Computed values

| crystal | symmetry | system | functional | remark | result |
|---|---|---|---|---|---|
| monoclinic ZrO2 | P21/c | Re on Zr's site, net spin 0 μB at charge -3 and 1 μB at charge -4, in a metastable form at charge -3 | DFT-HSE06 | one charge is never the lowest (negative U); a lower electronic state was found; the host also self-traps holes; such energies were too low in their lab check | vertical emission energy if radiative (hole capture at charge -4) 3.20 eV; vertical photoionization energy (hole release from charge -3) 5.14 eV |
| 4H-SiC | P63mc | Tc on Si's site, on the quasi-cubic site of Si, net spin 2 μB at charge +1 and 1 μB at charge 0 | DFT-HSE06 | such energies were too low in their lab check | vertical emission energy if radiative (electron capture at charge +1) 1.27 eV; vertical photoionization energy (electron release from charge 0) 1.78 eV; vertical emission energy if radiative (hole capture at charge 0) 1.36 eV; vertical photoionization energy (hole release from charge +1) 1.87 eV |
| β-Si$_3$N$_4$ | - | Ge-on-N substitution (GeN), N site, CN = 3 (Si), d$_{avg}$ = 1.74 Å, M = 0 μB (q = +3), 1 μB (q = +2), metastable at q = +2 | DFT-HSE06 | it has rearranged away from the named sites; one charge is never the lowest (negative U); such energies were too low in their lab check | vertical emission energy if radiative (electron capture at charge +3) 3.41 eV; vertical photoionization energy (electron release from charge +2) 5.76 eV; vertical photoionization energy (hole release from charge +3) 2.36 eV |
| c-Si | - | Sb–Se complex (SbSi–SeSi), spin magnetic moments of 0 and 1 μB in charge states +1 and 0, respectively | DFT-HSE06 | it has rearranged away from the named sites; such energies were too low in their lab check | vertical emission energy if radiative (electron capture at charge +1) 0.07 eV; vertical photoionization energy (electron release from charge 0) 0.15 eV; vertical emission energy if radiative (hole capture at charge 0) 0.99 eV; vertical photoionization energy (hole release from charge +1) 1.07 eV |
| monoclinic HfO$_2$ | P2$_1$/c, no. 14 | As-on-O substitution (AsO), O site, CN = 3 (Hf), d$_{avg}$ = 2.08 Å, M = 0 μB (q = +5), 1 μB (q = +4), metastable at q = +4 | DFT-HSE06 | it has rearranged away from the named sites; one charge is never the lowest (negative U); the host also self-traps holes; such energies were too low in their lab check | vertical emission energy if radiative (hole capture at charge +4) 0.49 eV; vertical photoionization energy (hole release from charge +5) 3.89 eV |
| alpha-quartz SiO$_2$ | P3$_2$21, no. 154 | Ag in an interstitial position (Ag$_\text{i}$), spin magnetic moments of 1 and 0 μB in charge states +2 and +1, respectively | DD-r2SCAN | such values missed their lab check | vertical emission energy if radiative (electron capture at charge +2) 7.67 eV; vertical photoionization energy (electron release from charge +1) 10.31 eV; vertical emission energy if radiative (hole capture at charge +1) 0.27 eV; vertical photoionization energy (hole release from charge +2) 2.91 eV |
| zinc-blende GaAs | - | Mn-on-Ga substitution (MnGa), spin magnetic moments of 4 and 5 μB in charge states 0 and -1, respectively | DFT-r2SCAN | depends on the cell's size; such energies were too low in their lab check | vertical emission energy if radiative (electron capture at charge 0) 0.76 eV; vertical photoionization energy (electron release from charge -1) 0.85 eV; vertical emission energy if radiative (hole capture at charge -1) 0.10 eV; vertical photoionization energy (hole release from charge 0) 0.19 eV |
| wurtzite GaN | P6$_3$mc, no. 186 | Mn–vacancy complex (MnGa–VGa), spin magnetic moments of 4 and 5 μB in charge states +1 and 0, respectively | DFT-HSE06 | the spin is unsure; a lower electronic state was found; such energies were too low in their lab check | vertical emission energy if radiative (electron capture at charge +1) 1.47 eV; vertical photoionization energy (electron release from charge 0) 2.91 eV; vertical emission energy if radiative (hole capture at charge 0) 0.31 eV; vertical photoionization energy (hole release from charge +1) 1.74 eV |
| bixbyite In2O3 | Ia-3 | S on O's site, net spin 1 μB at charge +1 and 0 μB at charge 0 | DD-r2SCAN | one charge is never the lowest (negative U); such values missed their lab check | vertical emission energy if radiative (electron capture at charge +1) 0.64 eV; vertical photoionization energy (electron release from charge 0) 2.99 eV |
| HfZrO4 | Pc | Mn on Hf's site, net spin 2 μB at charge +1 and 3 μB at charge 0 | DD-r2SCAN | the spin is unsure; may be a broken-symmetry spin state; such values missed their lab check | vertical emission energy if radiative (electron capture at charge +1) 3.83 eV; vertical photoionization energy (electron release from charge 0) 6.22 eV |
| beta-Ga2O3 | C2/m | interstitial N, net spin 1 μB at charge +4 and 0 μB at charge +3 | DD-r2SCAN | the same atoms are lower as another defect; such values missed their lab check | vertical emission energy if radiative (electron capture at charge +4) 2.21 eV |